Simulation summary

| formula | space group | case | theory | remark | magnetic moment per atom [μB per atom] |
|---|---|---|---|---|---|
| Ru2Rh2Co5 | Imm2 | - | DFT-PBEsol | - | 0.56 |
| Zr3Fe2Rh | P4/mmm | (110) facet, 9.0 Å film | DFT-HSE06 | - | 0.42 |
| Co4Pt4Ni | I4/mmm | - | DFT-PBEsol | - | 0.98 |
| CoNiSi | Pnma | (001) facet, 3.5 Å film | TM | - | 0.35 |
| Fe9Se4S4 | I4/mmm | - | SOGGA | doubtful | 0.53 |
| TiPt2 | - | thin film exposing the (010) face, about 8 Å thick, with Ag for the outermost Pt | DFT (LDA) | - | 0.09 |
| PuSbTe | P4/nmm | (100) facet, 6.4 Å film | DFT-PBEsol | - | 1.59 |
| Hf3Mn2Ag | P4/mmm | (110) facet, 6.6 Å film | DFT-PBEsol | - | 0.41 |